{"compound": "cinnabar-type mercury selenide", "system": "+4.5% biaxial (10-10) strain at constant perpendicular cell length", "method": "MACE-MPA-0 (machine-learned potential)", "strain energy [meV atom⁻¹]": 9.094, "mean in-plane stress (negative in compression) [GPa]": 0.883}
{"compound": "Sc3InGa2N6", "space_group": "Cm", "system": "(001)-plane biaxial strain: +1.5%", "method": "MACE-MPA-0 (machine-learned potential)", "strain energy [meV atom⁻¹]": 4.014, "mean in-plane stress (negative in compression) [GPa]": 3.704}
{"compound": "ZnSnO3", "space_group": "R32", "system": "+1.2% biaxial strain in the (0001) plane", "method": "PBE", "strain energy [meV atom⁻¹]": 3.039, "mean in-plane stress (negative in compression) [GPa]": 3.585}
{"compound": "Pt3PdSi4", "space_group": "Pm", "system": "(010)-plane biaxial strain: +1.5%", "method": "PET-OMAD-S (machine-learned potential)", "strain energy [meV atom⁻¹]": 3.583, "mean in-plane stress (negative in compression) [GPa]": 2.577}